Calculated properties

amorphous In-Zn-O with In:Zn = 5:1, In atom (bonded to 5 O; to 6 O without the defect; 3.30 Å from the defect) at interstitial H (charge -1; as H on metal; nearest metals Zn at 1.7 Å, In at 2.2 Å, In at 2.4 Å, Zn at 3.1 Å and In at 3.1 Å) / HSE06 on r²SCAN geometries (remark: such values missed their lab check, which had only other elements; a learned potential made the glass; usually not the lowest form at this charge; includes a lasting rearrangement of the glass; the sign means little, as η is near 1) / ¹¹⁵In C_Q -256 MHz
reaction 11/2 Al(N(CH3)2)3(g) + Ni(CH2CHCH2)Cp(g) → NiAl3(s) + 5/2 AlCp(g) + 12 CH3NCH2(g) + 9/2 HCN(g) + 16 H2(g) / ωB97M-V with measured sublimation enthalpies and rev-vdW-DF2's formation energy of the solid (remark: this method missed its lab check) / ΔrH(298 K) 26.51 eV
fully OH-capped 4H-SiC(0001) surface, one OH per topmost Si, ordered monolayer of the aminosilane C12H29NSi (O-H* + R-SiMe2(NMe2) → O-SiMe2R* + HNMe2, R = octyl) / BEEF-vdW on rev-vdW-DF2 geometries (remark: not checked against measurements; on the hexagonally stacked one of this polytype's two terraces; a small difference, which magnifies errors) / energy change per molecule added on taking the packing density from 2.04 to 2.44 per nm² (negative if energy is released) 1.5 eV / energy change per molecule added on taking the packing density from 2.44 to 3.05 per nm² (negative if energy is released) -0.8 eV
amorphous 1:1:4 indium-gallium-zinc oxide, Zn atom (bonded to 4 O; 2.50 Å from the defect) at interstitial H (charge -1; as a hydroxyl; nearest metals Zn at 2.5 Å, Zn at 2.5 Å, Zn at 2.5 Å, Zn at 2.8 Å and Ga at 3.2 Å) / LAK on r²SCAN geometries (remark: such values missed their lab check; a learned potential made the glass; it may ionize in a larger cell; metals trap two of the electrons, and in HSE06 such forms are almost never as stable as charge +1; the sign means little, as η is near 1) / ⁶⁷Zn NMR quadrupolar coupling parameter C_Q -15.4 MHz
ZnO:Bi (P6₃mc) with [Bi] = 5.9×10²⁰ cm⁻³ (1.39% of Zn sites), periodic dopants in the neutral charge state, lattice vectors of the r2SCAN-relaxed undoped host, spin-orbit effects omitted / LAK on r²SCAN geometries (remark: the same calculation in HSE06 missed its lab check) / cc component of the optical mass tensor for undoped host bands rigidly filled to the same electron density 0.389 m_0 / rigid-band optical mass m*_opt perpendicular to c of the undoped crystal at matched electron density 0.403 m_0
(001) face of bare monoclinic ZrO2, ordered monolayer of the amine C10H6F17N (R-NH2 → RNH2*, R = 1H,1H,2H,2H-perfluorodecyl) / optB88-vdW on rev-vdW-DF2 geometries (remark: not checked against measurements; the surface may rebuild to a lower form; a small difference, which magnifies errors; at one density or more, includes a rearrangement of the surface) / energy change per molecule added on taking the packing density from 1.86 to 2.48 per nm² (negative if energy is released) -2.8 eV / energy change per molecule added on taking the packing density from 2.48 to 3.73 per nm² (negative if energy is released) -2.5 eV
indium phosphide (#216), C_P at the In core of the 90° Shockley partial dislocation, Burgers vector 1/6⟨112⟩, line along ⟨110⟩, glide plane (111), core structure: glide set, with the double-period reconstruction, one defect per 16.7 Å of line / HSE06 on r²SCAN geometries (remark: not checked against measurements; includes the potential of a charged line, which depends on the cell) / core-site defect level (+1/-1) above bulk Ev 1.23 eV
A-lanthanum oxide, Zr dopant on a La site neighboring the O self-interstitial, charge 0, spin 1/2, about Cs symmetry, nucleus: La with 8 O at 2.38 to 2.98 Å, 2.98 Å from the atom with the most spin, mean of 2 alike / HSE06 (remark: this charge is never the stable one) / net unpaired spin inside the atomic Voronoi polyhedron -0.008 electrons / p-projected spin magnetization within the atom's PAW sphere -0.001 electrons / d-projected spin magnetization within the atom's PAW sphere -0.004 electrons / f-projected spin magnetization within the atom's PAW sphere -0.001 electrons
monoclinic hafnium oxide (#14), Ba dopant on a Hf site neighboring a F dopant on an O site, charge 0, spin 1/2, on the O site with 3 Hf at a mean 2.08 Å, about C1 symmetry, nucleus: Ba with 1 F at 2.40 Å and 7 O at 2.40 to 3.25 Å, part of the defect, 4.43 Å from the atom with the most spin / DD-PBE0 on HSE06 geometries (remark: this charge is never the stable one) / CQ(¹³⁷Ba) -114 MHz / net unpaired spin inside the atomic Voronoi polyhedron 0.023 electrons
β-Si3N4(0001) surface with 6.0 NH2 groups and 6.0 NH groups per nm², etch step (*N)2(*NH)TiF + HF(g) + H2O(g) → (*N)2TiF2···*NH2 + H2O(g) (HF adding across the Ti-N back bond (to *NH), with H2O as the proton's relay; Ti in place of the reacting Si atom), 1.50 nm² surface cell / r²SCAN+rVV10 / ZPE correction to Ea (adsorbed state → TS) -0.07 eV / ZPE correction to the coadsorption energy of both molecules before reaction 0.16 eV
amorphous In-Ga-O with In:Ga = 2:1, O atom (neighbours In at 2.07 Å (which has 5 O), In at 2.15 Å (6 O), In at 2.33 Å (7 O), In at 2.38 Å (7 O); 3.71 Å from the defect) at an O vacancy holding one H (charge 0; as H on metal; the missing O was bonded to 2 In and 2 Ga; nearest metals In at 1.8 Å, Ga at 2.1 Å, In at 2.5 Å, Ga at 2.9 Å and In at 3.0 Å) / HSE06 on r²SCAN geometries (remark: a learned potential made the glass; it may ionize in a larger cell; this form is never the stable one in HSE06) / atomic s spin population ρs in the PAW sphere 0.003 electrons / p-projected spin density integrated over the atomic PAW sphere 0.045 electrons
parallel bilayer of Bi2Te3 in AbCaB CaBcA stacking, stacking order: bottom → top, anions: uppercase / optB86b-vdW (remark: not checked against measurements; sensitive to the choice of valence shells) / d_int (distance between the layers' facing atomic planes) 2.753 Å
amorphous 3:2:1 indium-gallium-zinc oxide, In atom (bonded to 4 O and 1 H; to 5 O without the defect; 1.87 Å from the defect) at interstitial H (charge -1; as H on metal; nearest metals In at 1.8 Å, In at 1.9 Å, In at 2.7 Å, In at 3.0 Å and Zn at 3.2 Å) / r2SCAN (remark: such values missed their lab check, which had only other elements; a learned potential made the glass; usually not the lowest form at this charge) / ¹¹⁵In C_Q 304 MHz / EFG asymmetry parameter η 0.72
free-standing wurtzite (P6_3mc) ZnO(0001) slab with 6 cation layers, 2×2 slab, Cl⁻ on the positive side and H⁺ on the negative side, each at a coverage of 3 per 36 Å² / r²SCAN+rVV10 (remark: not checked against measurements) / cation sublattice layer spacing L1–L2 (L1 at the positive face of the polarization P) 2.695 Å / cation sublattice layer spacing L2–L3 (L1 at the positive face of the polarization P) 2.644 Å / cation sublattice layer spacing L3–L4 (L1 at the positive face of the polarization P) 2.642 Å / cation sublattice layer spacing L4–L5 (L1 at the positive face of the polarization P) 2.643 Å / cation sublattice layer spacing L5–L6 (L1 at the positive face of the polarization P) 2.649 Å
Si–O bond-breaking reaction in the etching of SiO2 by aqueous HF2⁻ with NH4⁺, modeled by the Si(OH)2F-OSi(OH)3 cluster, 3 more waters included explicitly, 1 mol dm⁻³ etchant with its components already associated, proceeds associatively / ωB97M-V/SMD//B3LYP-D4 (remark: this method missed its lab check) / relative electronic energy of the pre-reactive complex (separated reactants set to zero) -73.2 kJ mol⁻¹
amorphous 5:1:6 indium-gallium-zinc oxide, In atom (neighbours O at 2.06, 2.07, 2.11, 2.16 and 2.33 Å; nearest metal In at 3.02 Å; 4.61 Å from the defect) at an O vacancy holding one H (charge 0; as H on metal; the missing O was bonded to 1 In, 1 Ga and 1 Zn; nearest metals Zn at 1.7 Å, Ga at 1.8 Å, In at 2.3 Å, Zn at 3.4 Å and Zn at 3.5 Å) / HSE06 on r²SCAN geometries (remark: not checked against measurements; a learned potential made the glass; it may ionize in a larger cell; this method's Ga and In couplings were 30 to 70% too small in two measured radicals; the isotropic part lacks core polarization; this form is never the stable one in HSE06) / isotropic part of the ¹¹⁵In hyperfine tensor 54.5 MHz / principal value of A(¹¹⁵In) with the smallest magnitude 53.7 MHz / second-strongest principal hyperfine coupling to the indium-115 nucleus 54.2 MHz / largest-magnitude eigenvalue of the In-115 hyperfine matrix 55.7 MHz
TaSi2 (P6222), Cr on Ta's site / optB86b-vdW on r²SCAN geometries (remark: not checked against measurements) / Cr impurity formation energy, referenced to bulk Cr and bulk Ta 1.07 eV
gaseous RhCp(chd), name: (1,3-cyclohexadiene)(cyclopentadienyl)rhodium / binary-encounter-Bethe (BEB) theory on G0W0 levels//ωB97X-D3(BJ) (remark: not checked against measurements) / total electron impact ionisation cross-section at 8 eV 0.192 Å² / total electron impact ionisation cross-section at 10 eV 1.68 Å² / total electron impact ionisation cross-section at 12 eV 3.83 Å² / total electron impact ionisation cross-section at 15 eV 8.09 Å² / total electron impact ionisation cross-section at 20 eV 15.7 Å² / total electron impact ionisation cross-section at 30 eV 26.3 Å²
niobium diboride (#191), Ag dopant on a B site / r2SCAN (remark: not checked against measurements; the ideal crystal is unstable in this method) / Ag impurity formation energy, referenced to bulk Ag and bulk B 4.82 eV
the reaction CH3CH2I* → C2H5* + I* on Rh(111) precovered with 2.5 Me-amd per nm², 1.57 nm² cell, Me-amd: N,N'-dimethylacetamidinate / r²SCAN+rVV10//rev-vdW-DF2 (remark: the same calculation in rev-vdW-DF2 missed its lab check on clean surfaces' barriers; any barrier to entering the layer is left out; the slab's lower magnetic state isn't used) / ETS relative to the gas-phase reactant -0.94 eV
hydrogen-terminated silicon (110) surface (one H per topmost atom) after uptake of 3.2 HCl per square nanometer, recoil ejection of SiHCl2 from the surface, T = 0 K, supercell area 1.25 nm², outward normal recoil of the whole SiHCl2 species, with its Si atom 1.43 Å deeper than the topmost atom and 1 Si–Si bond to the surface / RPBE on r²SCAN geometries (remark: the same calculation in r2SCAN missed its lab check on differences between elements' cohesive energies) / unrelaxed binding energy of SiHCl2 (cost of removal as a neutral unit, all atoms fixed) 2.28 eV
amorphous 2:3:1 indium-gallium-zinc oxide, Ga atom (neighbours O at 1.88, 1.92, 1.94 and 2.00 Å; H at 1.61 Å; nearest metal Ga at 2.99 Å; 1.61 Å from the defect) at an O vacancy holding one H (charge -1; as H on metal; the missing O was bonded to 1 In, 2 Ga and 1 Zn; nearest metals In at 1.6 Å, Ga at 2.0 Å, Ga at 2.1 Å, Zn at 2.7 Å and Ga at 3.5 Å) / r2SCAN (remark: such values missed their lab check; a learned potential made the glass; it may ionize in a larger cell; metals trap two of the electrons, and in HSE06 such forms are almost never as stable as charge +1) / ⁷¹Ga quadrupole coupling C_Q (eQV_zz/h) 24.9 MHz / EFG asymmetry parameter η 0.86
B in the Σ11 (332) symmetric grain boundary with a [1-10] tilt axis in bcc W, interstitially segregated, 4.25 solute atoms per square nanometre / r²SCAN + Landauer transport (remark: this method missed its lab check on pure metals' clean boundaries; the functionals differ widely on the added resistance; may not be converged) / solute contribution to the specific grain boundary resistance 0.040 fΩ m² / RA 1.78 fΩ m² / average electron reflection coefficient 59.9 % / areal Landauer conductance 0.3363 ×10¹⁵ S/m²
α-alumina, Cu in an interstitial position, q = +2, S = 1/2, no electron-phonon scattering, defect density 1e20 cm⁻³, orientational average / HSE06 (partly with r²SCAN force constants) + T-matrix and Boltzmann transport (remark: the same calculation in r2SCAN missed its lab check on dopants that give free carriers; the defect's scattering is probably a little low; leaves out scattering by the defect's spin or reorientation) / κL (300 K, massless defect, IFC perturbation only) 27.9 W/m·K